Crystal  System  Method  Remark  Result
α-cristobalite SiO2(101) surface with 4.9 single silanols/nm²  etch step (*O)3Hf(OH) + HF(g) → (*O)3HfF + H2O(g) (HF replacing OH; Hf in place of the reacting Si atom), supercell cross-section 1.63 nm²  HSE06-D3(BJ)//r2SCAN+rVV10  not checked against measurements; a lower adsorbed state, with the proton already passed, may exist  binding energy of the reactant to the surface (negative if bound) -0.64 eV
amorphous oxide with a metal composition of In:Ga:Zn = 3:1:2  O atom (neighbours Zn at 1.97 Å (which has 3 O), Zn at 2.00 Å (4 O), Zn at 2.09 Å (4 O), In at 2.10 Å (5 O); 2.43 Å from the defect) at an O vacancy (charge 0; the missing O was bonded to 2 In and 2 Zn; nearest metals Zn at 1.7 Å, In at 2.0 Å, Zn at 2.3 Å, In at 2.5 Å and In at 3.2 Å), 1 eV broadening, energies calibrated against the measured ZnO peak  r2SCAN with half a core hole  such values missed their lab check; a learned potential made the glass; it may ionize in a larger cell  photon energy at which the O K-edge absorption cross section first reaches 0.25 Mb 531.20 eV; centroid energy of the O K-edge absorption spectrum between 528 and 548 eV 538.62 eV; oxygen K-edge absorption peak energy (1st of 3 peaks) 533.8 eV; O K-edge absorption peak energy (2nd of 3 peaks) 541.6 eV; photon energy at the 3rd of 3 O K-edge absorption maxima 544.4 eV